Simulation summary

amorphous HfO<sub>2</sub>/amorphous InGaZn<sub>4</sub>O<sub>7</sub> heterostructure, mean line of the regular In atoms inside the amorphous InGaZn4O7 in a stack by HSE06 ΔSCF (remark: one small model of the interface) → In 3d XPS chemical shift relative to the free InCl<sub>3</sub> molecule (solid referred to the valence band edge of amorphous InGaZn<sub>4</sub>O<sub>7</sub>, molecule to the vacuum level) -11.06 eV